First-principles data

[r2SCAN] TiAt2O7 [Cmcm]: formation energy = -1.2 eV per atom
[HSE06] Sc₄NaF₁₂ [I4/mmm, #139]: sizes of the largest moments within atomic spheres (Sc) = 0.16 μB